Task: estimate the PBE result for monoclinic Mo1 S5 Se2 Te1 W3 [Pm, #6] (remark: doubtful: it includes the strain energy of another functional's geometry).
Answer: formation energy referenced to the Pm phases of W3MoS5Se3 and W3MoS5Te3 0.954 meV atom⁻¹